ωB97M-V/C-PCM//B3LYP-D4 predicts that In–N bond oxidation in InCl₂(H₂O)-NH₂ (InN cluster model) by aqueous H₂O₂ (3 more waters included explicitly, 1 mol dm⁻³ etchant, oxidation proceeds stepwise) (remark: this method missed its lab check; includes the metal's uptake of water; the metal may hold too few waters) has a Gibbs energy of the reactant complex relative to the separated reactants (25 °C) of -21.6 kJ/mol and a Gibbs energy of the first transition state relative to the separated reactants (In-O forms and H transfer, 25 °C) of 17.9 kJ/mol.
HSE06 hybrid DFT predicts that a Cl-on-O substitution adjacent to an Y-on-Zr substitution (Cl_O–Y_Zr) in monoclinic O₂Zr (P2₁/c) (charge +1, spin 1/2, on the O site with 3 Zr at a mean 2.09 Å, about C1 symmetry, nucleus: O with 3 Zr at 2.21 to 2.30 Å and 1 Cl at 2.37 Å, with the most spin) (remark: this charge is never the stable one) has an isotropic ¹⁷O hyperfine coupling a of -49.9 MHz, an axial ¹⁷O hyperfine coupling b (A∥ = a + 2b) of -118 MHz, a quadrupole coupling eQVzz/h of ¹⁷O of -13.0 MHz, a field-gradient asymmetry η of 0.18, a net spin on the atom (in its Voronoi cell) of 0.769 electrons and a net s spin on the atom (in its PAW sphere) of 0.012 electrons.
r2SCAN meta-GGA predicts that Zr_Si at a 60-degree perfect dislocation in Si (Fd3̄m) (Burgers vector 1/2⟨110⟩, line along ⟨110⟩, glide plane (111), core structure: glide set, with a 5/7 ring and its core atoms paired along the line, one defect per 15.4 Å of line) has a distance from Zr to its nearest atom (at the core, charge 0) of 2.57 Å, a Löwdin charge of Zr (at the core, charge 0) of 0.45 e, a distance of its best site from the core's centre (charge 0) of 0.6 Å and an excess Voronoi volume of its best site in the clean core (charge 0) of 1.1 %.
a mean-field microkinetic model on optB88-vdW//rev-vdW-DF2 (worse than guessing on published processes) gives Ru-on-Ru(101̄1) thermal ALD (Ru(EtCp)(dmpd) → H₂O) (doses: 10 Pa for 2 s then 100 Pa for 10 s, with 5 s purges, dmpd: 2,4-dimethylpentadienyl) (remark: this model missed its lab check; the model has no sink for the precursor's carbon, so any that stays limits growth; no growth of Ru, with solid C favoured; that may be false, as this functional puts deposition too far uphill) a net Ru growth per cycle (100 °C) of 0.0069 atoms/nm².
r2SCAN+rVV10 gives the ligand transfer F* + Si(CH3)3(NMe2) → NMe2* + SiF(CH3)3, which hands NMe2 to a top Hf atom (originally bonded to 5 F and 3 O) on F-terminated m-HfO₂(1̄11) (18.3 F nm⁻²) (surface unit cell of 1.31 nm²) (remark: the starting site has a lower form; the surface is metastable, as it has a lower form) a Bader charge of the reacting Hf atom at the transition state of 2.79 e, a Bader charge of the reacting F atom at the transition state of -0.82 e, a Bader charge of the reacting Si atom at the transition state of 2.95 e and a Bader charge of the reacting N atom at the transition state of -1.28 e.
binary-encounter-Bethe (BEB) theory on G0W0 levels//ωB97X-D3(BJ) predicts that gaseous PMe2(NCO) (name: (isocyanato)dimethylphosphine) (remark: not checked against measurements) has an electron-impact ionization rate coefficient (Maxwellian electrons, kT = 2 eV) of 3.4e-16 m³/s, an electron-impact ionization rate coefficient (Maxwellian electrons, kT = 3 eV) of 2.7e-15 m³/s, an electron-impact ionization rate coefficient (Maxwellian electrons, kT = 5 eV) of 1.8e-14 m³/s and an electron-impact ionization rate coefficient (Maxwellian electrons, kT = 10 eV) of 9.5e-14 m³/s.
PBEsol ΔSCF on r2SCAN+rVV10 geometries gives a C atom (in C6H20HfN3O3Sn; bonded to 3 H and N; C-N 1.45 Å; one of 4 alike) of the adsorbed product of the step Sn-O-H* + Hf(NMe2)4 → Sn-O-Hf(NMe2)3* + HNMe2 (earlier: SnCl4 binds at O-H and loses Cl as HCl, then H2O replaces the grafted group's Cl with OH, releasing HCl (three times)) on (101) surface of α-cristobalite SiO₂ with a single-silanol density of 4.9 nm⁻² (adsorbed at a surface density of 0.61 × 10¹⁴ per cm²) (remark: not checked against measurements; the product may have lower forms) a core-level C 1s binding-energy shift (relative to C bonded to 3 H and N in gaseous Hf(NMe2)4, a mean over 8 such atoms) of 0.15 eV.
LDA on r2SCAN+rVV10 geometries predicts that a shorted capacitor of polar (Pca21) Hf0.5Zr0.5O2 (001) between O-ended IrO2(100) electrodes (8 cation planes thick, ordered alloy, rutile IrO2 strained to fit the film, abrupt single-domain model, polarization counted from cubic fluorite, with 1/2 O removed for each outermost cation at its top interface, polarized away from the top interface) (remark: not checked against measurements) has an out-of-plane electric field in the film (negative if it opposes the polarization) of -5.2 MV/cm.
binary-encounter-Bethe (BEB) theory on G0W0 levels//ωB97X-D3(BJ) gives gaseous RhCl(CO)2 (name: dicarbonylchlororhodium) (remark: not checked against measurements) a total electron-impact ionization cross section at 70 eV of 15.0 Å², a total electron-impact ionization cross section at 100 eV of 14.9 Å², a total electron-impact ionization cross section at 200 eV of 12.4 Å², a total electron-impact ionization cross section at 500 eV of 7.53 Å² and a total electron-impact ionization cross section at 1000 eV of 4.63 Å².
r2SCAN+rVV10 gives polar orthorhombic (Pca21) ZrO2 with La on 6.25% of the cation sites and compensating vacancies on 1.56% of the O sites (clamped to the polar phase's (001) plane at -3% biaxial strain, in its own lowest orientation, one quasi-random Zr30La2O63 cell) (remark: not checked against measurements) an energy relative to the polar Pca21 film of -55.1 meV per formula unit.
HSE06 (partly with r2SCAN force constants) + T-matrix and Boltzmann transport gives Au at an interstitial site (Auᵢ) in InP (charge state +1, free-carrier scattering neglected) (remark: the same calculation in r2SCAN missed its lab check on dopants that give free carriers; the defect's scattering is probably a little low; rough, as it's largely extrapolated to long waves; rough, as an atom is too loosely held to be harmonic) a lattice thermal conductivity at 300 K (1e21 defects/cm³) of 5.96 W/(m K).
HISS + one-dimensional multiphonon theory with HSE06 coupling predicts that Ni on Ti's site in tetragonal SrTiO3 (I4/mcm) (net spin 0 μB at charge 0 and 1 μB at charge -1) (remark: one charge is never the lowest (negative U); the carrier changes its orbital on the way; depends on the cell's size; may include a distortion of the host itself; from an extrapolated curve; other routes probably dominate; such values missed their lab check badly, and real capture can be far faster) has a direct multiphonon capture cross-section at 300 K (electron capture at charge 0) of 1.9e-22 cm².
r2SCAN+rVV10 predicts that the band of the skeletal bend at C bonded to O and W (mixed with the skeletal bend at W bonded to five C and four Mo; skeletal bend at C bonded to three Mo, O and W; 3 modes per cell) at the reacting site after the step W(CO)6 → W(CO)5* + CO* on clean Mo(110) surface (1.1 nm² supercell) (remark: such values missed their lab check in r2SCAN+rVV10; the product may have lower forms) has a harmonic wavenumber (intensity-weighted mean) of 510 cm-1.
PBEsol on rescaled r2SCAN geometries gives migration of the Cl interstitial in Ni₂Si (Pnma) (remark: not checked against measurements; the small cell strains the interstitial, raising its energy; the small cell strains the saddle, raising its energy; an unconverged hop may be higher) a migration barrier for diffusion in three dimensions (without zero-point energy) of 0.79 eV and a migration barrier for diffusion in three dimensions (with zero-point energy from r2SCAN) of 0.78 eV.
HSE06 hybrid DFT predicts that an O vacancy close to the interface of polar 4H-SiC surfaces with nitrided SiO₂ (2.3 Å into the amorphous SiO2 from interface 1, the Si face, (0001), of 4H-SiC against nitrided SiO2, total charge 0, reaction: among the atoms of Si-Si + HF, a step that breaks Si-Si and F-H and forms Si-H, Si-H and Si-F) (remark: one path at one site in one model; a more direct path may be much lower; not checked against measurements) has an energy of the transition state relative to the neutral site alone and HF in the gas of 1.83 eV.
r2SCAN with a full core hole predicts that an O atom (neighbours Zn at 2.01 Å (which has 4 O), Zn at 2.03 Å (4 O), Zn at 2.03 Å (4 O), In at 2.06 Å (5 O)) in a-InGaZnO₄ (cooling rate 270 K/ps) (melt-quench model no. 5, without defects, 1 eV smearing, energy calibration from the experimental ZnO peak position) (remark: such values missed their lab check; a learned potential made the glass) has an onset of the O K-edge absorption (where the cross-section reaches 0.25 Mb) of 531.58 eV, a centroid of the O K-edge absorption (over 528 to 548 eV) of 538.65 eV, a peak energy of the O K-edge absorption (1st of 4 peaks) of 534.7 eV, a peak energy of the O K-edge absorption (2nd of 4 peaks) of 538.4 eV, a peak energy of the O K-edge absorption (3rd of 4 peaks) of 540.6 eV and a peak energy of the O K-edge absorption (4th of 4 peaks) of 546.2 eV.
HSE06 ΔSCF on r2SCAN geometries predicts that a F-on-O substitution adjacent to H at an interstitial site (F_O–Hᵢ) in hexagonal GeO₂ (charge 0, atom: F with 1 Ge at 1.75 Å, part of the defect) (remark: such values missed their lab check, which had only other elements) has a core-level F 1s binding-energy shift (relative to F on O's site at charge +1) of -2.87 eV.
r2SCAN on HSE06 geometries gives Ni on B's site in BN (F-43m) (charge +1, spin 1, about Cs symmetry, nucleus: N with 3 B at 1.53 to 1.57 Å and 1 Ni at 1.77 Å, 1.77 Å from the atom with the most spin, mean of 2 alike) a quadrupole coupling eQVzz/h of ¹⁴N of 0.79 MHz and a net spin on the atom (in its Voronoi cell) of 0.205 electrons.
DD-RSH-CAM predicts that Co on Hf's site in 1T-HfS2 (P-3m1) (remark: a charge may not be stable; this method missed its lab check on levels) has a zero phonon line (electron capture at charge -1) of 1.59 eV, a relaxation energy (electron capture at charge -1) of 0.36 eV, a mean phonon energy (electron capture at charge -1) of 27 meV, a lower bound on the Huang Rhys factor (electron capture at charge -1) of 13.1, a classical barrier to nonradiative capture (electron capture at charge -1) of 1.07 eV and an emission peak if radiative (electron capture at charge -1) of 1.24 eV.
rev-vdW-DF2 gives SiHCl₃(ads) → SiHCl₂(ads) + Cl(ads) on iPr-dad-precovered (0.6 nm⁻²) Co/Si-terminated CoSi(100) (1.56 nm² cell, iPr-dad: 1,4-diisopropyl-1,4-diazabutadiene) a Cl-Si distance in the transition state (breaking bond) of 2.82 Å, a magnitude of the transition state's imaginary frequency (rigid slab) of 151 cm-1, a net Bader charge on the adsorbate in the transition state of -0.67 e and a zero-point correction to the forward barrier of -0.03 eV.
HSE06 hybrid DFT gives a regular Al-O bond near the interface of Al₂O₃-covered Ge(001) (0.9 Å into the amorphous Al2O3 from interface 1, the upper (001) face of Ge against Al2O3, total charge 0, reaction: Al-O + H2O → Al-OH + H-O) (remark: one path at one site in one model; an end point may not be fully relaxed; the path dips below its start; not checked against measurements) an energy of the initial state relative to the neutral site alone and H2O in the gas of -0.11 eV.
PBEsol ΔSCF on r2SCAN+rVV10 geometries gives a C atom (bonded to 3 H and C; one of 2 alike) of intact adsorbed acetylacetone (enol) on bare Si0.5Ge0.5(100), with buckled dimers (p(2×2)) (coverage 0.82 per nm²) (remark: not checked against measurements; one random arrangement of the alloy) a core-level C 1s binding-energy shift (relative to C bonded to 3 H and C in gaseous Hacac, a mean over 2 such atoms) of -1.46 eV.
ωB97M-V/SMD//B3LYP-D4 predicts that the first activated complex in the rupture of the Si-O bond of the SiGe model cluster Si(GeH₃)₃-OH by the F⁻ anion in aqueous medium (3 further explicit waters, etchant at 1 mol/L, associative path; at this point: Si-F forms) has a Si-O Wiberg bond order (bond to the leaving group) of 0.75, an intrinsic atomic orbital charge on the central Si of 0.78 e, an intrinsic atomic orbital charge on the leaving O of -0.91 e and a Si-F Wiberg bond order (forming bond) of 0.19.
HISS predicts that a Tc-on-Ti substitution (Tc_Ti) in rutile (O₂Ti) (M_tot = 2 μ_B at q = -1, M_tot = 3 μ_B at q = -2) (remark: a lower electronic state was found; depends on the cell's size; the host also self-traps holes; such values missed their lab check) has a vertical emission energy if radiative (hole capture at charge -2) of 2.26 eV.
binary-encounter-Bethe (BEB) theory on G0W0 levels//ωB97X-D3(BJ) predicts that gaseous ZnEt2(NH3) (name: amminediethylzinc) (remark: not checked against measurements) has a total electron-impact ionization cross section at 10 eV of 0.463 Å², a total electron-impact ionization cross section at 12 eV of 1.14 Å², a total electron-impact ionization cross section at 15 eV of 3.21 Å², a total electron-impact ionization cross section at 20 eV of 7.22 Å², a total electron-impact ionization cross section at 30 eV of 13.1 Å² and a total electron-impact ionization cross section at 50 eV of 18.0 Å².
PBEsol ΔSCF on r2SCAN+rVV10 geometries predicts that a C atom (bonded to 3 H and C) of intact adsorbed EtCOOH on bare Ge(100) in the p(2×2) buckled-dimer reconstruction (adsorbed at a surface density of 0.78 × 10¹⁴ per cm²) (remark: not checked against measurements) has a core-level C 1s binding-energy shift (relative to C bonded to 3 H and C in gaseous EtCOOH) of -0.83 eV.
r2SCAN+rVV10 predicts that the band of the O-H stretch of OH bonded to two Al (2 modes per cell) at the reacting site after the step O-SiMe3* + ZnEt2 → O-ZnEt* + SiMe3Et (earlier: SiMe3(NMe2) binds at O-H and loses NMe2 as HNMe2) on hydroxylated α-Al2O3(0001), with 15.3 bridging OH per nm² (1.4 nm² cell) (remark: such values missed their lab check in r2SCAN+rVV10; the product may have lower forms) has a harmonic wavenumber (intensity-weighted mean) of 3870 cm-1, an anharmonic wavenumber (Morse estimate) of 3682 cm-1 and a harmonic wavenumber with D in place of H of 2817 cm-1.
DD-PBE0 on HSE06 geometries gives a Mn-on-Ga substitution adjacent to F at an interstitial site (Mn_Ga–Fᵢ) in GaN (charge +2, spin 1/2, about Cs symmetry, nucleus: Ga with 4 N at 1.92 to 2.01 Å, 3.04 Å from the atom with the most spin, mean of 2 alike) (remark: may be spin-contaminated; the isotropic part lacks core polarization) an isotropic ⁶⁹Ga hyperfine coupling a of 31.4 MHz and an axial ⁶⁹Ga hyperfine coupling b (A∥ = a + 2b) of 2.86 MHz.
harmonic transition-state theory on RPBE//rev-vdW-DF2 predicts that *CH₃C(O)₂CHC(CH)O → *CH₃C(O)₂CHC(C)O + *H over Ir(100) has a log10 of the forward rate constant in s⁻¹ (200 °C) of 4.8, a log10 of the forward rate constant in s⁻¹ (300 °C) of 6.3, a log10 of the forward rate constant in s⁻¹ (400 °C) of 7.4 and a log10 of the backward rate constant in s⁻¹ (300 °C, per site at unit coverages) of 2.8.
HISS gives a silicon vacancy close to the interface between an Al₂O₃ overlayer and 4H-SiC(0001) (d = 0.8 Å into 4H-SiC at interface 1 (Si face (0001) facing Al₂O₃), bonds to 3 C + 1 O) (remark: one site in one model; shallow levels aren't counted; the defect moves or rebonds away from this site) a stable charge with the Fermi level at the VBM of 4H-SiC of 2 e and a stable charge with the Fermi level at the CBM of 4H-SiC of -4 e.
r2SCAN meta-GGA predicts that a Ga atom (bonded to 4 O at 1.82 to 1.85 Å) in amorphous phase of In-Ga-Zn-O with 1:2:1 cation stoichiometry (sample 8, generated by quenching, no defect introduced) (remark: such values missed their lab check; a learned potential made the glass) has a quadrupole coupling C_Q of ⁷¹Ga of 13.7 MHz and a field-gradient asymmetry η of 0.29.
ωB97M-V/SMD//B3LYP-D4 gives the TS1 structure for attack of H₃PO₄ on Ti(OH)₃-OTi(OH)₃ (a molecular model of TiO₂) leading to Ti–O cleavage in water (4 further explicit waters, etchant at 1 mol/L, a path on which the metal first binds the new group; at this point: Ti-O forms) a Ti-O Wiberg bond order (bond to the leaving group) of 0.67, an intrinsic atomic orbital charge on the central Ti of 1.49 e, an intrinsic atomic orbital charge on the leaving O of -0.70 e and a Ti-O Wiberg bond order (forming bond) of 0.17.